Computed values

At the HSE06 hybrid DFT level, barium magnesium telluride (BaMgTe$_2$) (space group Cmcm, No. 63) shows a lowest optical-branch frequency at the BZ center (negative for an imaginary mode) of -36.51 1/cm.
According to PET-OMAD-S (machine-learned potential), Ti3MgC (space group Pm-3m) (remark: without LO-TO splitting) has a highest Γ-point phonon frequency of 641 1/cm.
According to PET-MAD-S 1.6 (machine-learned potential), ordered Ba$_{0.5}$Sr$_{0.5}$Cu (space group P4/mmm, No. 123) has an elastic constant C$_{44}$ of 15.96 GPa, a ν$_H$ of 0.238, a polycrystalline longitudinal sound velocity of 3.014 km/s, a shear sound speed (polycrystalline) of 1.768 km/s and a Debye temperature from elastic constants of 192.1 K.
According to rVV10, As$_4$Se$_2$S (space group R-3m, No. 166) (at 1.5 GPa) has an atomic volume of 23 A^3/atom.
At the TPSS level, Mg2HgZnS4 (space group P3m1) shows a calculated E$_g$ (direct) of 1.308 eV.
According to GGA-PBEsol, WMoSe$_2$Te$_2$ (space group P3m1, No. 156) has a calculated E$_g$ (direct) of 1.119 eV.
At the GGA-PBEsol level, Ga2SSe2 (space group I41md) shows an electron effective mass of 0.20 m_0.
At the r2SCAN meta-GGA level, Fe$_5$Pt intermetallic (space group Cmmm, No. 65) shows a DOS within ~0.2 eV of E$_F$ of 0.401 states/eV per atom, a spin polarization near the Fermi level of -35.44 % and a maximum local spin moment of 2.986 Bohr magnetons.